Simulation summary

Compound & Symmetry & Theory & CBM effective mass [m_0] \\
\hline
C$_{14}$H$_{12}$O$_2$ & No. 2 & r²SCAN+rVV10 & 4.20 \\
rubidium potassium nickel fluoride Rb$_2$KNi$_2$F$_7$ & No. 139 & r²SCAN+U & 4.50 \\
barium nickel oxide Ba$_4$NiO$_6$ & No. 167 & r²SCAN+U & 5.10 \\
CsCm$_2$Ti$_2$NbO$_{10}$ & No. 8 & r2SCAN meta-GGA & 0.65 \\
Ag1 C1 K1 O3 & No. 73 & r2SCAN meta-GGA & 2.50 \\
Al1 Br4 H4 N1 & No. 88 & r²SCAN+rVV10 & 0.38 \\
potassium copper zirconium telluride K$_2$Cu$_2$ZrTe$_4$ & No. 21 & r²SCAN+rVV10 & 0.64 \\
tin niobium molybdenum oxide SnNbMoO$_6$ & No. 102 & r²SCAN+U & 2.40 \\
Ba1 O24 P6 Sn4 & No. 148 & r2SCAN meta-GGA & 0.56 \\
NaBiS2 & R-3m & r2SCAN meta-GGA & 0.29 \\
thallium indium tin chloride Tl$_2$In$_2$SnCl$_6$ & No. 12 & r²SCAN+rVV10 & 0.46 \\
K3Ba2NpS6 & C2/m & r²SCAN+rVV10 & 6.70 \\
cesium lead indium bromide Cs$_3$PbIn$_3$Br$_8$ & No. 166 & r²SCAN+rVV10 & 0.53 \\
K3TiOF5 & Cm & r2SCAN meta-GGA & 42.00 \\
LiSr$_2$C$_3$H & No. 127 & r2SCAN meta-GGA & 0.93 \\
ordered K$_{1.5}$Li$_{0.5}$SeO$_3$ & No. 164 & r2SCAN meta-GGA & 1.40 \\
C$_{17}$H$_{16}$N$_4$S & No. 2 & r²SCAN+rVV10 & 3.50 \\
Sr2HgAs2 & Cmc21 & r²SCAN+rVV10 & 0.12 \\
WO(PO4) & Fddd & r²SCAN+U & 1.50 \\
TaOBr2 & C2/m & r²SCAN+rVV10 & 0.89 \\
Ca2 O7 S2 & No. 2 & r2SCAN meta-GGA & 2.10 \\
cadmium plutonium fluoride CdPuF$_6$ & No. 225 & r2SCAN meta-GGA & 6.20 \\
B1 Li5 Se4 & No. 59 & r2SCAN meta-GGA & 0.72 \\
Al1 Cl1 O3 Sr2 & No. 129 & r2SCAN meta-GGA & 0.62 \\
zinc scandium aluminum sulfide ZnScAlS$_4$ & No. 74 & r2SCAN meta-GGA & 0.41 \\
C15H15Hf & P63/m & r²SCAN+rVV10 & 4.60 \\
iron vanadium oxide Fe$_2$V$_4$O$_{13}$ & No. 14 & r²SCAN+U & 9.20 \\
barium ruthenium hydride Ba$_2$RuH$_6$ & No. 225 & r2SCAN meta-GGA & 1.20 \\
sodium gallium iodide NaGa$_4$I$_5$ & No. 87 & r²SCAN+rVV10 & 0.34 \\
rubidium sodium niobium chloride RbNaNbCl$_6$ & No. 163 & r²SCAN+rVV10 & 6.20 \\
Ga2Al4O8(O2) & Pnnm & r2SCAN meta-GGA & 1.40 \\
Hf1 K2 S2 Se1 & No. 63 & r²SCAN+rVV10 & 0.67 \\